Calculated properties

Q: What does r2SCAN+rVV10 give for the etch step (*O)SiF3 + H2O(g) → *OH + SiF3(OH)(g) (H2O breaking the last Si-O back bond; once the site has reacted with 1 HF) on SiO2 (amorphous, F coverage 4.1 nm⁻²) (initial coordination shell of the reacting Si: 3 F at 1.56, 1.57 and 1.57 Å plus 1 O at 1.61 Å, scissile bond 1.61 Å, supercell area 1.45 nm²) (remark: this method missed its lab check on barriers; one patch of a glass that a learned potential made; one site of one small amorphous model; the surface is metastable, as it has a lower form)?
A: The activation barrier (from the adsorbed state) is 0.95 eV, the transition-state energy (relative to the separated reactants) is 0.59 eV, the reverse barrier (from the adsorbed products) is 1.12 eV and the overall barrier (largest rise from any state to a later one, desorption included) is 0.95 eV.

Task: estimate the r2SCAN+rVV10//rev-vdW-DF2 result for the surface reaction NH3_ads + F_ads → NH2_ads + HF_ads on Si-terminated tetragonal MoSi2(112) (remark: the same calculation in rev-vdW-DF2 missed its lab check; the top lies below the separated reactants or products).
Answer: activation barrier from the separately adsorbed reactants 1.28 eV

Q: What does optB88-vdW//rev-vdW-DF2 give for the reaction H2* + O* → OH* + H* on Mo(111) (remark: the same calculation in rev-vdW-DF2 missed its lab check)?
A: The activation barrier from the separately adsorbed reactants is 0.46 eV.

Task: estimate the B2GP-PLYP-D3(BJ)//ωB97X-D3(BJ) result for the gas-phase electron-impact dissociative ionization MgF2 + e⁻ → F⁺ + MgF + 2e⁻ (remark: not checked against measurements).
Answer: thermochemical threshold energy at 0 K 23.29 eV

Q: What does HSE06 on r2SCAN geometries give for an O atom (bonded to 2 In and 1 Zn; 2.81 Å from the defect) at an O vacancy (charge +2; the missing O was bonded to 3 In and 1 Zn; nearest metals In at 2.4 Å, In at 2.6 Å, Zn at 2.8 Å, In at 3.2 Å and Zn at 3.3 Å) in low-density amorphous structure of InGaZnO4 at 5.24 grams per cubic centimetre (remark: such values missed their lab check; a learned potential made the glass; includes a lasting rearrangement of the glass)?
A: The quadrupole coupling C_Q of ¹⁷O is 5.29 MHz.

Task: estimate the HSE06 ΔSCF on r2SCAN+rVV10 geometries result for an S atom (in C2H5S; bonded to C, and to 2 Hf of the surface) of reacted EtSH (split into C2H5S (on Hf) and H (on O)) on pristine monoclinic HfO2(001) (adsorption density 0.95 nm⁻²) (remark: not checked against measurements; the surface is metastable, as it has a lower form; other products may be lower).
Answer: core-level S 2p3/2 binding-energy shift (relative to S bonded to H and C in gaseous EtSH) -1.83 eV

Q: What does r2SCAN+rVV10 give for the reaction [C2H3O2]* + Ru(tmm)(CO)3 → [C2H3O2]Ru(tmm)(CO)2* + CO (Ru(tmm)(CO)3 = tricarbonyl(trimethylenemethane)ruthenium) at a full inhibitor layer of acetic acid (bound by AcOH → C2H3O2* + ½ H2; 7.4 per nm²) on W (110), bare (slab cell with a surface area of 1.48 nm²) (remark: an unconfirmed saddle)?
A: The reacting Ru-O distance at the transition state is 3.05 Å and the reacting Ru-C distance at the transition state is 2.87 Å.

Q: What does LDA on r2SCAN+rVV10 geometries give for a free-standing α-Al2O3(10-10) thin film (corundum, R-3c, 12 cation layers) (Miller indices referred to a 4.8 × 4.8 × 13.0 Å cell, 9 H2O adsorbed per 62 Å² surface cell on each side) (remark: the same calculation in r2SCAN+rVV10 missed its lab check)?
A: The surface energy (mean of both faces, relative to the crystal and free H2O at 0 K) is -1.6 J/m² and the energy change from the bare film (per H2O taken up, negative if favorable) is -1.793 eV.

Q: What does rev-vdW-DF2 give for the loss of one Cl atom from adsorbed AlHCl to the Ru(0001) surface, leaving AlH* and Cl*?
A: The Al-Cl distance in the transition state (breaking bond) is 2.56 Å, the magnitude of the transition state's imaginary frequency (rigid slab) is 63 cm-1, the net Bader charge on the adsorbate in the transition state is 0.35 e and the zero-point correction to the forward barrier is -0.01 eV.

Task: estimate the ωB97M-V/SMD//B3LYP-D4 result for the aqueous-phase hydrolysis of the Zr-O linkage by water in the ZrF3-OZr(OH)3 cluster representing ZrO2 (3 extra explicit H2O, pure water, hydrolysis reaction) (remark: this method missed its lab check; includes the metal's uptake of water; the metal may hold too few waters; forms with a further bridge, which can be much lower, were left out).
Answer: Gibbs energy of the reactant complex relative to the separated reactants (25 °C) -85.3 kJ/mol, Gibbs energy of the transition state relative to the separated reactants (Zr-O breaks, 25 °C) -40.8 kJ/mol and Gibbs energy of the product complex relative to the separated reactants (25 °C) -71.7 kJ/mol

Task: estimate the ωB97X-D3(BJ) result for gaseous CaBr⁺ (singlet, cation of: calcium monobromide).
Answer: Hirshfeld charge on the Ca atom 1.26 e and Hirshfeld charge on the Br atom -0.26 e

Q: What does rev-vdW-DF2//r2SCAN+rVV10 give for the reaction HfCpCl3 → Hf(C5H5)Cl2* + Cl* (HfCpCl3 = trichloro(cyclopentadienyl)hafnium) on OH-terminated a-MoO3 (4.1 OH/nm²) as a model for molybdenum native oxide (slab cell with a surface area of 1.46 nm²) (remark: not checked against measurements; one patch of a glass that a learned potential made)?
A: The reaction energy (from the separated reactants to the adsorbed products) is -0.87 eV.

Q: What does optB88-vdW//rev-vdW-DF2 give for CH3* on ScSi(010) (Sc/Si termination, cell with c < a < b) (remark: the same calculation in rev-vdW-DF2 missed its lab check on binding energies; the program warned about an electronic state)?
A: The harmonic free energy of adsorption at 10 Pa (200 °C) is -1.17 eV, the harmonic free energy of adsorption at 10 Pa (300 °C) is -0.95 eV and the harmonic free energy of adsorption at 10 Pa (400 °C) is -0.72 eV.

Task: estimate the DFT (r2SCAN) result for Sn at the coincidence-site interface joining Mo(110) to TiN(001) (0.84 nm² of interface per solute atom, surface cell ratio 12:10, relative rotation 26.2°, residual TiN strain -1.9% / -4.1%) (remark: not checked against measurements; an idealized interface, with no sites tried inside the TiN; the fracture surfaces are metastable).
Answer: free-surface segregation energy from a substitutional site in bulk Mo (negative if bound) (solute on the Mo fracture surface) -2.77 eV

Task: estimate the DFT (r2SCAN) result for Mg-doped m-ZrO2 (P21/c), 3.12 cat% Mg, with 1.56% compensating O vacancies (Zr31MgO63 SQS supercell, one configuration, matched to the polar phase's (001) plane at 0% biaxial strain, own lowest-energy orientation) (remark: not checked against measurements).
Answer: energy relative to the polar Pca21 film -41.3 meV per formula unit

Task: estimate the r2SCAN+rVV10 result for a gain peak (mostly the N-H stretch of hydrogen-bonded NH bonded to two Si; the lower in wavenumber of 2 such) in the infrared difference spectrum (after less before, reacting groups only, field normal to the surface, 20 cm-1 line width) of the step N-H* + SiH2I2 → N-SiH2I* + HI on β-Si3N4(0001) with 6.0 NH2/nm² and 6.0 NH/nm² (A_cell = 1.5 nm²) (remark: such values missed their lab check in r2SCAN+rVV10; the product may have lower forms).
Answer: harmonic wavenumber 3223 cm-1